DFT results

KFePb2O6 (space group R3) by DFT-PBEsol (remark: not the ground state; without LO-TO splitting) → highest Γ-point phonon frequency 595 cm^-1